gas-phase reaction HfCl4 + Si(OCH3)(OSiH3)3 → Hf(OSi(OSiH3)3)Cl3 + CH3Cl, second reactant: a molecular model of a methoxy group; surface modeled: silica
functional: PW6B95-D3(BJ)//ωB97X-D3(BJ)
remark: not checked against measurements
reaction enthalpy at 298 K: -41.9 kJ/mol

gas-phase reaction HfCp2Cl2 + C6H5OH → Hf(OC6H5)Cp2Cl + HCl, second reactant: a molecular model of a phenolic hydroxyl; surface modeled: an oxidised carbon mask, or a resist
functional: PBE0-D3(BJ)//ωB97X-D3(BJ)
remark: not checked against measurements
reaction enthalpy at 298 K: 23.6 kJ/mol

the gas-phase reaction POCl3 + H2O → POCl2(OH) + HCl
functional: CCSD(T)//PBE0-D3(BJ)
remark: not checked against measurements
reaction enthalpy at 298 K: -44.4 kJ/mol

gas-phase reaction InEt2(hmds) + HF → InEtF(hmds) + C2H6, hmds: bis(trimethylsilyl)amido
functional: r2SCAN-D4//PBE0-D3(BJ)
remark: not checked against measurements
reaction enthalpy at 298 K: -116.8 kJ/mol

the gas-phase abstraction Rh(acac)3 + H → Rh(CH3C(O)CHC(CH2)O)(acac)2 + H2, acac: acetylacetonate
functional: PBE0-D3(BJ)//ωB97X-D3(BJ)
remark: the same calculation in ωB97M-V missed its lab check on transition metals' reaction enthalpies
reaction enthalpy at 298 K: -34.5 kJ/mol

homogeneous gas reaction in which MoI$_4$ oxidatively adds HCl to afford MoHClI$_4$
functional: PBE0-D3(BJ)//ωB97X-D3(BJ)
remark: the same calculation in ωB97M-V missed its lab check on transition metals' reaction enthalpies
reaction enthalpy at 298 K: 92.3 kJ/mol

gas-phase reaction Al(CH3CH(CH3)O)I2 → AlI2 + CH3CH(CH3)O
functional: CCSD(T)//PBE0-D3(BJ)
remark: not checked against measurements
reaction enthalpy at 298 K: 473.6 kJ/mol

addition reaction MoOF$_4$ + SiH$_4$ → MoH(SiH$_3$O)F$_4$ in the gas phase
functional: r2SCAN-D4//ωB97X-D3(BJ)
remark: not checked against measurements
reaction enthalpy at 298 K: 44.5 kJ/mol

reaction of MoO$_2$Cl$_2$ with H$_2$O$_2$ to form MoO$_2$(OOH)Cl and HCl in the gas phase
functional: CCSD(T)//ωB97X-D3(BJ)
remark: the same calculation in ωB97M-V missed its lab check on transition metals' reaction enthalpies
reaction enthalpy at 298 K: 11.2 kJ/mol

gas-phase reaction Ir(EtCp)(cod) → IrH(cod) + cyclo[C(CHCH3)CHCHCHCH], cod: 1,5-cyclooctadiene
functional: PBE0-D3(BJ)
remark: not checked against measurements
reaction enthalpy at 298 K: 351.5 kJ/mol
reaction entropy at 298 K and 1 bar: 209 J/(mol K)

gas-phase reaction WCl4 + H2 → WHCl3 + HCl
functional: r2SCAN-D4//PBE0-D3(BJ)
remark: not checked against measurements
reaction enthalpy at 298 K: 106.2 kJ/mol

addition reaction RuO$_4$ + CH$_3$OH → RuO$_3$(CH$_3$O)(OH) in the gas phase
functional: r2SCAN-D4//ωB97X-D3(BJ)
remark: not checked against measurements; a species has a lower, rearranged form
reaction enthalpy at 298 K: 61.8 kJ/mol

the gas-phase reaction MoOBr3 → MoOBr2 + Br
functional: CCSD(T)//PBE0-D3(BJ)
remark: not checked against measurements
reaction enthalpy at 298 K: 261.5 kJ/mol

gas-phase reaction Pt(MeCp)(CH3)3 → Pt(CH3)2 + cyclo[C(CH3)CHCH(CH3)CHCH]
functional: rev-vdW-DF2//PBE0-D3(BJ)
remark: not checked against measurements
reaction enthalpy at 298 K: 130.0 kJ/mol

homogeneous gas reaction in which CuI oxidatively adds H$_2$ to afford CuH$_2$I
functional: PBE0-D3(BJ)//ωB97X-D3(BJ)
remark: the same calculation in ωB97M-V missed its lab check on transition metals' reaction enthalpies; a species has a lower, rearranged form; the path may end in a higher isomer of the product; a species is a high-lying triplet, not what would really form
reaction enthalpy at 298 K: 229.9 kJ/mol

the gas-phase reaction ZrI4 + NH3 → ZrI3(NH2) + HI
functional: CCSD(T)//PBE0-D3(BJ)
remark: not checked against measurements
reaction enthalpy at 298 K: 70.7 kJ/mol

the gas-phase reaction Al(CH3CH(CH2)CH3)2(acac) → Al(CH3C(O)CHC(CH2)O)(CH3CH(CH2)CH3) + CH3CH(CH3)CH3, acac: acetylacetonate
functional: optB88-vdW//PBE0-D3(BJ)
remark: not checked against measurements
reaction enthalpy at 298 K: 91.6 kJ/mol

gas-phase reaction Ru(EtCp)(dmpd) + HF → Ru(dmpd)F + EtCpH, dmpd: 2,4-dimethylpentadienyl
functional: CCSD(T)//PBE0-D3(BJ)
remark: not checked against measurements
reaction enthalpy at 298 K: 228.6 kJ/mol

ligand-exchange pathway from TaF$_5$ + Zn(C$_2$H$_5$)$_2$ to Ta(C$_2$H$_5$)F$_4$ + Zn(C$_2$H$_5$)F in the gas phase
functional: ωB97M-V//ωB97X-D3(BJ)
remark: not checked against measurements
reaction enthalpy at 298 K: 43.0 kJ/mol
Gibbs energy of reaction at 100 °C and 1 bar: 40.0 kJ/mol
Gibbs energy of reaction at 200 °C and 1 bar: 38.9 kJ/mol
Gibbs energy of reaction at 300 °C and 1 bar: 37.8 kJ/mol
Gibbs energy of reaction at 400 °C and 1 bar: 36.6 kJ/mol

gas-phase reaction SiHMe(OEt)2 + NH3 → SiHMe(NH2)(OEt) + EtOH
functional: ωB97M(2)//PBE0-D3(BJ)
remark: not checked against measurements
reaction enthalpy at 298 K: 48.2 kJ/mol

gas-phase oxidative addition Ir(EtCp) + H2 → IrH2(EtCp)
functional: PW6B95-D3(BJ)//ωB97X-D3(BJ)
remark: the same calculation in ωB97M-V missed its lab check on transition metals' reaction enthalpies; strong spin-orbit coupling is left out
reaction enthalpy at 298 K: -257.4 kJ/mol

the gas-phase reaction Rh(C2H4)2Cp → Rh(C2H4)Cp + C2H4
functional: rev-vdW-DF2//PBE0-D3(BJ)
remark: not checked against measurements
reaction enthalpy at 298 K: 172.5 kJ/mol

gas-phase reaction CoCp2 + HF → CoCpF + CpH
functional: ωB97M-V//PBE0-D3(BJ) in PySCF
remark: not checked against measurements; unsure, as CCSD(T) disagrees; a ground state's spin is unsure
reaction enthalpy at 298 K: 49.1 kJ/mol

gas-phase reaction Zr(NHtBu)4 → Zr(NH2)(NHtBu)3 + Me2C=CH2
functional: PBE0-D3(BJ)
remark: not checked against measurements
reaction enthalpy at 298 K: 73.7 kJ/mol
reaction entropy at 298 K and 1 bar: 209 J/(mol K)